Simulation summary

ωB97M-V//ωB97X-D3(BJ) predicts that gaseous CoCp(C2Me2)⁺ (quartet, cation of: (2-butyne)(cyclopentadienyl)cobalt) (remark: the doublet is spin-contaminated, so the true gap may differ much) has an electronic energy of the doublet relative to the quartet of 0.43 eV.
LC-ωPBE-D3(BJ)/SMD//B3LYP-D4 with no outer waters gives the aqueous conversion of [Sc(C2H4NO2)2(H2O)3]⁺ (capped octahedral, singlet, ligand bound by 2 amine N and 2 carboxyl O) to [Sc(C2H4NO2)(C2H5NO2)(OH)(H2O)2]⁺ (pentagonal bipyramidal, singlet, ligand bound by 1 amine N and 3 carboxyl O, protonated at amine N) (balanced by liquid water; ligand, in any protonation state: glycinate) (remark: not checked against measurements) a standard Gibbs energy change at 25 °C of 4.2 kJ/mol.
DD-PBE0 on HSE06 geometries predicts that a pair made of substitutional N on the O site and substitutional Al on the Hf site in Hf1 O2 (space group Pca21) (charge -1, spin 1/2, on the O site with 3 Hf at a mean 2.10 Å, about C1 symmetry, nucleus: N with 1 Al at 1.97 Å and 2 Hf at 2.22 to 2.23 Å, part of the defect and with the most spin) (remark: the electron may be partly the host's own) has an isotropic ¹⁴N hyperfine coupling a of 21.7 MHz, an axial ¹⁴N hyperfine coupling b (A∥ = a + 2b) of 37.8 MHz, a quadrupole coupling eQVzz/h of ¹⁴N of 5.73 MHz and a net spin on the atom (in its Voronoi cell) of 0.861 electrons.
DFT-PBEsol gives halite-type Zn0.67Mg0.33O with calcium replacing 16.7% of the host cations (cell and ions relaxed to zero stress, single Zn24Mg16Ca8O48 SQS cell) (remark: not checked against measurements) a lattice constant a of 4.343 Å.
HISS gives a Si dangling bond (backed by two O and one Si) with added S near the interface of SiO2 on Si0.75Ge0.25(110) strained to Si (distance from interface 1 into the amorphous SiO2: 1.4 Å) (remark: one site in one model; the site was built around H, so may be tight; a lower structure may be missing; the passivant also bonds to other atoms; not checked against measurements) a binding energy (positive if bound) relative to a free S atom (charge +1 before and after) of 2.88 eV, a binding energy (positive if bound) relative to a free S atom (charge 0 before and after) of 3.07 eV, a binding energy (positive if bound) relative to a free S atom (charge -1 before and after) of 4.87 eV, a binding energy (positive if bound) relative to a free S atom (Fermi level at the VBM of Si0.75Ge0.25) of 2.88 eV, a binding energy (positive if bound) relative to a free S atom (Fermi level at mid-gap of Si0.75Ge0.25) of 3.85 eV and a binding energy (positive if bound) relative to a free S atom (Fermi level at the CBM of Si0.75Ge0.25) of 4.43 eV.
HSE06 on r²SCAN geometries predicts that a Ga atom (neighbours O at 1.80, 1.82, 1.85 and 1.98 Å; nearest metal Ga at 2.72 Å; 2.71 Å from the defect) at an O vacancy (charge +2; the missing O was bonded to 2 Ga and 1 Zn; nearest metals Ga at 2.7 Å, Ga at 3.2 Å, Ga at 3.3 Å, Zn at 3.4 Å and Ga at 3.5 Å) in amorphous oxide of Ga and Zn in the atomic ratio 1:1 (remark: such values missed their lab check; a learned potential made the glass; includes a lasting rearrangement of the glass) has a quadrupole coupling C_Q of ⁷¹Ga of 32.4 MHz and a field-gradient asymmetry η of 0.64.
DFT-PBEsol predicts that Ti replacing Si at the coincidence-lattice interface between Si-terminated CoSi2(111) and N-terminated TaN(0001) in the WC structure (one solute per 0.86 nm² of interface, lattice-matched at 7:12 surface cells with a 10.9° twist, mismatch strain of -2.2% and -2.2% taken up by TaN) (remark: the same calculation in r2SCAN missed its lab check; an idealized interface, with no sites tried inside the TaN; a lower structure may exist; the clean interface may be only metastable; the conductor would break within itself first; the fracture surfaces are metastable) has a Rice-Wang change in the work of separation per solute atom (negative if embrittling) (solute on the TaN fracture surface) of -0.58 eV.
harmonic transition-state theory on rev-vdW-DF2 gives the elementary step SiCl4* → SiCl3* + Cl* on the Si-terminated (111) surface of NiSi2 at a preadsorbed Si coverage of 15.6 nm⁻² (slab area 1.15 × 10⁻¹⁴ cm² per cell) (remark: this method missed its lab check on clean surfaces' barriers; may be too fast, as any rise to the separated fragments isn't counted) a log10 of the forward rate constant in s⁻¹ (200 °C) of 6.7, a log10 of the forward rate constant in s⁻¹ (300 °C) of 7.7, a log10 of the forward rate constant in s⁻¹ (400 °C) of 8.4 and a log10 of the reaction probability per collision from the gas (300 °C) of -5.3.
LAK on r²SCAN geometries predicts that an In atom (bonded to 5 O; 3.73 Å from the defect) at an O vacancy holding one H (charge -1; as H on metal; the missing O was bonded to 2 Ga; nearest metals Ga at 1.9 Å, Ga at 2.3 Å, Zn at 2.6 Å, Ga at 2.9 Å and Zn at 3.0 Å) in amorphous indium gallium zinc oxide with an atomic ratio of In:Ga:Zn = 1:4:1 (remark: such values missed their lab check, which had only other elements; a learned potential made the glass; metals trap two of the electrons, and in HSE06 such forms are almost never as stable as charge +1) has a quadrupole coupling C_Q of ¹¹⁵In of 179 MHz.
DD-PBE0 on HSE06 geometries predicts that a pair made of substitutional P on the N site and substitutional Ca on the Ga site in wurtzite GaN (space group P63mc) (charge 0, spin 1/2, about C3v symmetry, nucleus: P with 3 Ga at 2.23 Å and 1 Ca at 2.61 Å, part of the defect and with the most spin) (remark: the isotropic part lacks core polarization) has an isotropic ³¹P hyperfine coupling a of 85.5 MHz and an axial ³¹P hyperfine coupling b (A∥ = a + 2b) of 237 MHz.
DFT (r2SCAN) predicts that O interstitial in low-density amorphous InGaZnO4 (5.53 g/cm³) (where the defect of charge 0 is a peroxide species, first O coordinated to Ga at 1.87 Å and Zn at 1.95 Å, second to Zn at 1.96 and 2.19 Å, EF at the bottom of the conduction band, with respect to 1/2 O2) (remark: a learned potential made the glass; not checked against measurements, and a related check on crystals missed; one site in one model) has a formation energy (charge -2) of -1.84 eV.
HSE06 on r²SCAN+rVV10 geometries gives AlN in the flat-layer P6_3/mmc-type hexagonal structure (planarity imposed), with Mg on 8.33% and Zr on 8.33% of cation sites (in-plane lattice fixed to that of wurtzite (0001) at +1% biaxial strain, one Al40Mg4Zr4N48 special quasirandom structure) (remark: not checked against measurements) a highest filled level relative to the wurtzite film's (aligned at the anions) of 1.06 eV and a lowest empty level relative to the wurtzite film's (aligned at the anions) of 0.12 eV.